DFT results

Q: What does LC-ωPBE-D3(BJ)/SMD//B3LYP-D4 give for splitting of Si(OSiH₃)₂(CH₃)–OSiH₃ (a cluster mimicking low-k organosilica) at the Si–O bond by HF and H₃O⁺ acting together in water (3 further explicit waters, etchant at 1 mol/L, its parts already together, direct path with no adduct) (remark: this method missed its lab check)?
A: The activation free energy at 25 °C (largest rise from the reactants or any earlier minimum) is 87.0 kJ/mol and the decadic logarithm of the Eyring–Polanyi rate per bond in s⁻¹ at 25 °C with the pre-formed etchant complex at 1 mol dm⁻³ is -2.4.

Q: What does LC-ωPBE-D3(BJ)/SMD//B3LYP-D4 give for Si–Si cleavage through H₃PO₄-assisted water attack on SiH₂(SiH₃)-SiH₃ (a molecular model of silicon) in aqueous solution (3 further explicit waters, etchant at 1 mol/L, direct path with no adduct) (remark: this method missed its lab check)?
A: The activation free energy at 25 °C (largest rise from the reactants or any earlier minimum) is 149.8 kJ/mol and the log10(k_Eyring/s⁻¹) per bond at 25 °C with 1 mol/L etchant is -13.4.

Q: What does ωB97M-V/C-PCM//B3LYP-D4 give for the aqueous cleavage of the Ge-H bond of Ge(OH)3-H by water (3 further explicit waters, in pure water, an alternative to the lowest path found, direct path with no adduct) (remark: this method missed its lab check; ωB97M-V's barriers for Ge and SiGe are far above those from measured etch rates)?
A: The activation free energy at 25 °C (largest rise from the reactants or any earlier minimum) is 147.0 kJ/mol.

Q: What does LC-ωPBE-D3(BJ)/SMD//B3LYP-D4 give for the aqueous oxidation of the Ge-Ge bond of GeH(GeH3)(SiH3)-GeH3 (a cluster model of SiGe) by peracetic acid (3 further explicit waters, etchant at 1 mol/L, one-step oxidation) (remark: this method missed its lab check; B3LYP-D4 and ωB97M-V disagree, so the saddle may be misplaced; ωB97M-V's barriers for Ge and SiGe are far above those from measured etch rates)?
A: The activation free energy at 25 °C (largest rise from the reactants or any earlier minimum) is 182.2 kJ/mol and the log10(k_Eyring/s⁻¹) per bond at 25 °C with 1 mol/L etchant is -19.1.

Q: What does ωB97M-V/C-PCM//B3LYP-D4 give for the aqueous cleavage of the Ge-F bond of Ge(OH)3-F by acid hydrolysis with H3O⁺ (3 further explicit waters, etchant at 1 mol/L, an alternative to the lowest path found, associative path) (remark: this method missed its lab check; probably too high, as the hydronium must stay beside the bond)?
A: The activation free energy at 25 °C (largest rise from the reactants or any earlier minimum) is 85.1 kJ/mol.

Task: estimate the r2SCAN-D4/SMD//B3LYP-D4 result for aqueous Si-O scission with HCl as the etching species (Si(OSiH₃)₃-OH cluster for SiO₂) (3 further explicit waters, etchant at 1 mol/L, its parts already together, an alternative to the lowest path found, associative path) (remark: this method missed its lab check).
Answer: activation free energy at 25 °C (largest rise from the reactants or any earlier minimum) 89.8 kJ/mol

Task: estimate the LC-ωPBE-D3(BJ)/SMD//B3LYP-D4 result for the splitting of Si(OH)₃-OH at its Si-O bond by HF with water as the solvent (2 further explicit waters, etchant at 1 mol/L, associative path) (remark: this method missed its lab check).
Answer: activation free energy at 25 °C (largest rise from the reactants or any earlier minimum) 70.0 kJ/mol and log10(k_Eyring/s⁻¹) per bond at 25 °C with 1 mol/L etchant 0.5

Q: What does DLPNO-CCSD(T)/CBS//B3LYP-D4 plus ωB97M-V/SMD solvation give for the aqueous cleavage of the Ge-Si bond of GeH2(OH)-SiH3 (a cluster model of SiGe) by HF2⁻ (3 further explicit waters, etchant at 1 mol/L, an alternative to the lowest path found, associative path) (remark: this method missed its lab check; ωB97M-V's barriers for Ge and SiGe are far above those from measured etch rates)?
A: The activation free energy at 25 °C (largest rise from the reactants or any earlier minimum) is 160.0 kJ/mol.

Task: estimate the PBE0-D3(BJ)/SMD//B3LYP-D4 result for the aqueous cleavage of the Si-Si bond of SiH-Si under the dimer of a nine-atom cage cut from Si(100) and capped with H (a cluster model of silicon) by F⁻ (3 further explicit waters, etchant at 1 mol/L, direct path with no adduct) (remark: this method missed its lab check).
Answer: activation free energy at 25 °C (largest rise from the reactants or any earlier minimum) 122.6 kJ/mol and log10(k_Eyring/s⁻¹) per bond at 25 °C with 1 mol/L etchant -8.7

Q: What does r2SCAN-D4/SMD//B3LYP-D4 give for the aqueous cleavage of the Si-F bond of Si(OH)3-F by water (helped by NH3) (3 further explicit waters, etchant at 1 mol/L, associative path) (remark: this method missed its lab check)?
A: The activation free energy at 25 °C (largest rise from the reactants or any earlier minimum) is 31.1 kJ/mol and the log10(k_Eyring/s⁻¹) per bond at 25 °C with 1 mol/L etchant is 7.4.

Q: What does ωB97M-V/C-PCM//B3LYP-D4 give for HF₂⁻ attack on the germanium model cluster GeH(GeH₃)(OH)-H in water with cleavage of the Ge–H bond (3 further explicit waters, etchant at 1 mol/L, direct path with no adduct) (remark: this method missed its lab check; ωB97M-V's barriers for Ge and SiGe are far above those from measured etch rates)?
A: The activation free energy at 25 °C (largest rise from the reactants or any earlier minimum) is 119.1 kJ/mol and the log10(k_Eyring/s⁻¹) per bond at 25 °C with 1 mol/L etchant is -8.1.

Q: What does LC-ωPBE-D3(BJ)/SMD//B3LYP-D4 give for the ethylenediamine-assisted Si–O hydrolysis step in the aqueous etching of SiO₂ (modeled by the Si(OH)F₂-OSiH₃ cluster) (3 further explicit waters, etchant at 1 mol/L, an alternative to the lowest path found, associative path) (remark: this method missed its lab check)?
A: The activation free energy at 25 °C (largest rise from the reactants or any earlier minimum) is 49.1 kJ/mol.

Task: estimate the DLPNO-CCSD(T)/CBS//B3LYP-D4 plus ωB97M-V/SMD solvation result for the aqueous cleavage of the Si-H bond of Si(SiH3)(NH2)(OH)-H (a cluster model of silicon with nitrogen) by OH⁻ (3 further explicit waters, etchant at 1 mol/L, associative path) (remark: this method missed its lab check).
Answer: activation free energy at 25 °C (largest rise from the reactants or any earlier minimum) 53.9 kJ/mol and log10(k_Eyring/s⁻¹) per bond at 25 °C with 1 mol/L etchant 3.3

Q: What does LC-ωPBE-D3(BJ)/SMD//B3LYP-D4 give for the aqueous cleavage of the Sn-O bond of Sn(OH)3-OIn(OH)2(H2O) (a cluster model of an oxide of In, Ga, Zn or Sn, such as IGZO or ITO) by HF2⁻ (3 further explicit waters, etchant at 1 mol/L, a path on which the metal first binds the new group) (remark: this method missed its lab check; the metal has fewer neighbors than in many solids, so may react far more easily than its film; the metal may hold too few waters; ωB97M-V's barriers on metals are below measured ones; forms with a further bridge, which can be much lower, were left out)?
A: The activation free energy at 25 °C (largest rise from the reactants or any earlier minimum) is 57.3 kJ/mol and the log10(k_Eyring/s⁻¹) per bond at 25 °C with 1 mol/L etchant is 2.8.

Q: What does PBE0-D3(BJ)/SMD//B3LYP-D4 give for the aqueous cleavage of the Si-O bond of Si(OH)3-OSn(OH)3 (a cluster model of a silicate of Sn) by OH⁻ (3 further explicit waters, etchant at 1 mol/L, an alternative to the lowest path found, associative path) (remark: this method missed its lab check; the metal has fewer neighbors than in many solids, so may react far more easily than its film; the metal may hold too few waters; forms with a further bridge, which can be much lower, were left out)?
A: The activation free energy at 25 °C (largest rise from the reactants or any earlier minimum) is 104.0 kJ/mol.

Task: estimate the PBE0-D3(BJ)/SMD//B3LYP-D4 result for the wet-etch step in which aqueous NH₂O⁻ breaks the Si-O bond of the SiO₂ cluster model Si(OH)F₂-OSiH₃ (3 further explicit waters, etchant at 1 mol/L, an alternative to the lowest path found, associative path) (remark: this method missed its lab check).
Answer: activation free energy at 25 °C (largest rise from the reactants or any earlier minimum) 84.5 kJ/mol

Task: estimate the ωB97M-V/C-PCM//B3LYP-D4 result for the breaking of the Si-N bond by OH⁻(aq) in SiN_x modeled as the cluster Si(NHSiH₃)₂(OH)-NHSiH₃ (3 further explicit waters, etchant at 1 mol/L, associative path) (remark: this method missed its lab check; ωB97M-V's Si-N barriers are far below those from measured etch rates).
Answer: activation free energy at 25 °C (largest rise from the reactants or any earlier minimum) 59.5 kJ/mol and log10(k_Eyring/s⁻¹) per bond at 25 °C with 1 mol/L etchant 2.4

Task: estimate the PBE0-D3(BJ)/SMD//B3LYP-D4 result for the aqueous cleavage of the Si-O bond of Si(OH)2-O in the ring Si(OH)2O(Si(OH)2O) (a cluster model of strained SiO2) by H3PO4 (3 further explicit waters, etchant at 1 mol/L, associative path) (remark: this method missed its lab check).
Answer: activation free energy at 25 °C (largest rise from the reactants or any earlier minimum) 14.2 kJ/mol and log10(k_Eyring/s⁻¹) per bond at 25 °C with 1 mol/L etchant 10.3

Q: What does LC-ωPBE-D3(BJ)/SMD//B3LYP-D4 give for the aqueous cleavage of the As-O bond of As(OH)2-OAs(OH)2 (a cluster model of the native oxide of a III-V compound of As) by OH⁻ (3 further explicit waters, etchant at 1 mol/L, an alternative to the lowest path found, direct path with no adduct) (remark: this method missed its lab check)?
A: The activation free energy at 25 °C (largest rise from the reactants or any earlier minimum) is 65.7 kJ/mol.

Task: estimate the PBE0-D3(BJ)/SMD//B3LYP-D4 result for Si–Si bond breaking by HCl attack on Si(SiH₃)F₂-SiH₃ in water (cluster model for Si) (3 further explicit waters, etchant at 1 mol/L, its parts already together, associative path) (remark: this method missed its lab check).
Answer: activation free energy at 25 °C (largest rise from the reactants or any earlier minimum) 119.8 kJ/mol and decadic logarithm of the Eyring–Polanyi rate per bond in s⁻¹ at 25 °C with the pre-formed etchant complex at 1 mol dm⁻³ -8.2

Task: estimate the ωB97M-V/SMD//B3LYP-D4 result for oxidative attack by aqueous peroxyacetic acid on the Ge–H bond of the Ge model cluster GeH(GeH₃)₂-H (3 further explicit waters, etchant at 1 mol/L, one-step oxidation) (remark: this method missed its lab check; B3LYP-D4 and ωB97M-V disagree, so the saddle may be misplaced; probably too high, as this functional overestimates saddles with a long O-O bond; ωB97M-V's barriers for Ge and SiGe are far above those from measured etch rates).
Answer: activation free energy at 25 °C (largest rise from the reactants or any earlier minimum) 124.7 kJ/mol, log10(k_Eyring/s⁻¹) per bond at 25 °C with 1 mol/L etchant -9.1 and log k2 (Eyring, per bond, k2 in M⁻¹ s⁻¹, 25 °C, infinite dilution) -9.1

Q: What does ωB97M-V/SMD//B3LYP-D4 give for the aqueous oxidation of the Ge-Ge bond of GeH2(GeH3)-GeH3 (a cluster model of germanium) by HOCl (3 further explicit waters, etchant at 1 mol/L, one-step oxidation) (remark: this method missed its lab check; B3LYP-D4 and ωB97M-V disagree, so the saddle may be misplaced; ωB97M-V's barriers for Ge and SiGe are far above those from measured etch rates)?
A: The activation free energy at 25 °C (largest rise from the reactants or any earlier minimum) is 145.7 kJ/mol, the log10(k_Eyring/s⁻¹) per bond at 25 °C with 1 mol/L etchant is -12.7 and the log k2 (Eyring, per bond, k2 in M⁻¹ s⁻¹, 25 °C, infinite dilution) is -12.7.

Q: What does LC-ωPBE-D3(BJ)/SMD//B3LYP-D4 give for the reaction Al(OH)₂(H₂O)-NHAl(OH)₂(H₂O) + CH3COOH (aq, Al-N cleavage, AlN cluster model) (3 further explicit waters, etchant at 1 mol/L, a path on which the metal first binds the new group) (remark: this method missed its lab check; the metal has fewer neighbors than in many solids, so may react far more easily than its film; the metal may hold too few waters; ωB97M-V's barriers on metals are below measured ones; forms with a further bridge, which can be much lower, were left out)?
A: The activation free energy at 25 °C (largest rise from the reactants or any earlier minimum) is 55.7 kJ/mol and the log10(k_Eyring/s⁻¹) per bond at 25 °C with 1 mol/L etchant is 3.0.

Q: What does DLPNO-CCSD(T)/CBS//B3LYP-D4 plus ωB97M-V/SMD solvation give for HF-assisted hydrolysis of the Si-F bond of SiH₂(SiH₃)-F (cluster model of halogen-etched Si) in water (3 further explicit waters, etchant at 1 mol/L, associative path) (remark: this method missed its lab check)?
A: The activation free energy at 25 °C (largest rise from the reactants or any earlier minimum) is 72.3 kJ/mol and the log10(k_Eyring/s⁻¹) per bond at 25 °C with 1 mol/L etchant is 0.1.

Q: What does PBE0-D3(BJ)/SMD//B3LYP-D4 give for the aqueous-phase reaction Ge(GeH₃)(SiH₃)(OH)-GeH₃ + F⁻ (Ge–Ge cleavage, SiGe cluster model) (3 further explicit waters, etchant at 1 mol/L, direct path with no adduct) (remark: this method missed its lab check; ωB97M-V's barriers for Ge and SiGe are far above those from measured etch rates)?
A: The activation free energy at 25 °C (largest rise from the reactants or any earlier minimum) is 131.5 kJ/mol and the log10(k_Eyring/s⁻¹) per bond at 25 °C with 1 mol/L etchant is -10.2.

Task: estimate the PBE0-D3(BJ)/SMD//B3LYP-D4 result for the aqueous cleavage of the In-O bond of In(OH)2(H2O)-OZn(OH)(H2O)2 (a cluster model of an oxide of In, Ga, Zn or Sn, such as IGZO or ITO) by HF with H3O⁺ (3 further explicit waters, etchant at 1 mol/L, its parts already together, a path on which the metal first binds the new group) (remark: this method missed its lab check; the metal has fewer neighbors than in many solids, so may react far more easily than its film; the metal may hold too few waters; ωB97M-V's barriers on metals are below measured ones; forms with a further bridge, which can be much lower, were left out).
Answer: activation free energy at 25 °C (largest rise from the reactants or any earlier minimum) 39.2 kJ/mol and decadic logarithm of the Eyring–Polanyi rate per bond in s⁻¹ at 25 °C with the pre-formed etchant complex at 1 mol dm⁻³ 5.9

Q: What does r2SCAN-D4/SMD//B3LYP-D4 give for the aqueous cleavage of the Si-N bond of SiF3-N(SiH3)2 (a cluster model of silicon nitride) by water (helped by HF) (3 further explicit waters, etchant at 1 mol/L, an alternative to the lowest path found, associative path) (remark: this method missed its lab check; a structure keeps a stray imaginary mode; ωB97M-V's Si-N barriers are far below those from measured etch rates)?
A: The activation free energy at 25 °C (largest rise from the reactants or any earlier minimum) is 69.6 kJ/mol.

Task: estimate the PBE0-D3(BJ)/SMD//B3LYP-D4 result for aqueous Ge-O scission with HCl as the etching species (GeF₃-OGe(OH)₃ cluster for GeO₂) (3 further explicit waters, etchant at 1 mol/L, its parts already together, an alternative to the lowest path found, associative path) (remark: this method missed its lab check; rough, as a constrained structure stands in for a saddle).
Answer: activation free energy at 25 °C (largest rise from the reactants or any earlier minimum) 22.9 kJ/mol

Task: estimate the PBE0-D3(BJ)/SMD//B3LYP-D4 result for the hydrolytic cleavage by liquid water of the Si–N bond in Si(OSiH₃)₃-NHSiH₃ (a molecular model of SiO_xN_y) (3 further explicit waters, in pure water, an alternative to the lowest path found, associative path) (remark: this method missed its lab check; ωB97M-V's Si-N barriers are far below those from measured etch rates).
Answer: activation free energy at 25 °C (largest rise from the reactants or any earlier minimum) 80.9 kJ/mol

Q: What does PBE0-D3(BJ)/SMD//B3LYP-D4 give for the aqueous cleavage of the Si-O bond of Si((CH2)3NH2)(OH)2-OSiH3 (a cluster model of a low-k film or a silane's monolayer) by HF with H3O⁺ (3 further explicit waters, etchant at 1 mol/L, its parts already together, an alternative to the lowest path found, associative path) (remark: this method missed its lab check)?
A: The activation free energy at 25 °C (largest rise from the reactants or any earlier minimum) is 58.6 kJ/mol.

Task: estimate the ωB97M-V/SMD//B3LYP-D4 result for the aqueous cleavage of the Si-C bond of Si(OH)3-CH=CH2 (a cluster model of a low-k film, as made or after a plasma) by HF (3 further explicit waters, etchant at 1 mol/L, associative path) (remark: this method missed its lab check).
Answer: activation free energy at 25 °C (largest rise from the reactants or any earlier minimum) 135.8 kJ/mol, log10(k_Eyring/s⁻¹) per bond at 25 °C with 1 mol/L etchant -11.0 and log k2 (Eyring, per bond, k2 in M⁻¹ s⁻¹, 25 °C, infinite dilution) -11.0

Q: What does LC-ωPBE-D3(BJ)/SMD//B3LYP-D4 give for the aqueous cleavage of the Si-N bond of Si(OH)3-N(SiH3)2 (a cluster model of silicon nitride) by F⁻ (3 further explicit waters, etchant at 1 mol/L, associative path) (remark: this method missed its lab check; ωB97M-V's Si-N barriers are far below those from measured etch rates)?
A: The activation free energy at 25 °C (largest rise from the reactants or any earlier minimum) is 83.6 kJ/mol and the log10(k_Eyring/s⁻¹) per bond at 25 °C with 1 mol/L etchant is -1.9.